First-principles data

gaseous Ru(OH)2, name: dihydroxoruthenium by ωB97X-D3(BJ) -> zero-point vibrational energy (ZPVE) 0.665 eV, lowest harmonic wavenumber ν̃_min 125 cm⁻¹, highest harmonic vibrational frequency 3930 cm⁻¹
Si3N4 (P63/m), cleavage on the (10-11) plane, β-Si3N4-type structure, cut between atomic planes 0.26 Å apart, with N outermost on both sides by r2SCAN meta-GGA -> surface broken bond density D_b 11.0 per nm², elastic stiffness C′_33 (x′_3 along the plane normal) 504 GPa
free-standing (010) slab of monoclinic (P21/c) Hf0.5Zr0.5O2 with 6 cation layers, Hf and Zr in alternate planes, at -1.5% biaxial strain, bare by r2SCAN+rVV10 (remark: not checked against measurements) -> absolute in-plane polar displacement of the cations with respect to the anions at mid-film 0.030 Å, magnitude of the out-of-plane cation–anion polar displacement at the film center 0.006 Å
non-crystalline In–Ga–Zn oxide with [In]:[Ga]:[Zn] = 2:1:1, Zn atom (bonded to 5 O; 3.70 Å from the defect) at an O vacancy (charge 0; the missing O was bonded to 2 Ga and 1 Zn; nearest metals Zn at 1.5 Å, Ga at 1.6 Å, Ga at 2.3 Å, Ga at 2.5 Å and Ga at 3.4 Å) by r2SCAN meta-GGA (remark: such values missed their lab check; a learned potential made the glass) -> ⁶⁷Zn quadrupole coupling C_Q (eQV_zz/h) -20.3 MHz, electric field gradient asymmetry parameter 0.80
gas-phase reaction GaF3(NMe3) → GaF3 + NMe3 by a collision-limit estimate on PBE0-D3(BJ) (remark: not checked against measurements) -> upper-bound log10 k(p→∞) at 200 °C, with k in s⁻¹ -0.9, upper-bound log10 k(p→∞) at 300 °C, with k in s⁻¹ 2.4, upper-bound log10 k(p→∞) at 400 °C, with k in s⁻¹ 4.8
Al(CH3)2Br* → Al(CH3)Br* + CH3* on Al-terminated Al3Ta(110) by rev-vdW-DF2 (remark: this method puts whole depositions too far uphill) -> ΔE_r (each adsorbed species calculated separately) 0.24 eV
silicon, Sb–N defect pair (Sb_Si–N_i), charge +2, Cs symmetry, local vibrational mode: the 2nd highest of 2 by HSE06 at r2SCAN's lattice -> harmonic frequency calculated in the 64-atom host supercell with one k-point 855 cm⁻¹
a free-standing (011) film of 8 cation layers cut from monoclinic (P21/c) ZrO2, with 3 × (O replaced by NH) on each face per 38 Å² cell by r2SCAN+rVV10 (remark: not checked against measurements) -> interlayer spacing between cation layers 1 and 2 (numbered from the surface, averaged over both faces) 1.376 Å, interlayer spacing between cation layers 2 and 3 (numbered from the surface, averaged over both faces) 2.178 Å, interlayer spacing between cation layers 3 and 4 (numbered from the surface, averaged over both faces) 1.545 Å, interlayer spacing between cation layers 4 and 5 (numbered from the surface, averaged over both faces) 2.153 Å
the gas-phase reaction Ge(acac)2 → Ge(acac) + acac, acac: acetylacetonato by r2SCAN-D4//PBE0-D3(BJ) (remark: not checked against measurements) -> bond strength as the dissociation enthalpy at T = 298 K 333.2 kJ/mol
MgAg2Cd (Fm-3m), (111) top surface, current in that plane and perpendicular to [10-1], single crystal with fully diffuse surfaces by r2SCAN + a Boltzmann size-effect model (remark: not checked against measurements; its bulk resistivity comes from a calculation that missed its lab check) -> line resistivity at 295 K (5 nm CD, aspect ratio 1) 21.2 μΩ-cm, line resistivity at 295 K (10 nm CD, aspect ratio 1) 13.0 μΩ-cm, line resistivity at 295 K (20 nm CD, aspect ratio 1) 8.68 μΩ-cm
Li–Pb pair (neutral atoms, isolated), lowest electronic state found, spin-unrestricted by scalar-relativistic r2SCAN -> net number of unpaired spins at a separation of 0.4 Å 1, net number of unpaired spins at a separation of 0.45 Å 1, net number of unpaired spins at a separation of 0.5 Å 1, net number of unpaired spins at a separation of 0.6 Å 1, net number of unpaired spins at a separation of 0.7 Å 1, net number of unpaired spins at a separation of 0.8 Å 1
polar orthorhombic (Pca21) ZrO2 with B on 6.25% of the cation sites and compensating vacancies on 1.56% of the O sites, stress-free, one quasi-random Zr30B2O63 cell, uniform polarization reversal through the tetragonal structure by HSE06 on r2SCAN+rVV10 geometries (remark: not checked against measurements; the saddle didn't fully converge; the band's highest image may be no saddle; the tetragonal structure is distorted) -> energy barrier for polarization reversal 70.5 meV per formula unit